Simulation summary

crystal; space group; system; functional; remark; core-level Be 1s binding-energy shift (relative to Be on Si's site at charge -2) [eV]
4H-SiC; P63mc; Be on Si's site next to interstitial H, 4H polytype, charge -1, on the Si site with 4 C at 1.89 to 1.90 Å, atom: Be with 1 H at 1.57 Å and 3 C at 1.79 to 1.80 Å, part of the defect; PBEsol ΔSCF on r²SCAN geometries; such values missed their lab check, which had only other elements; 0.93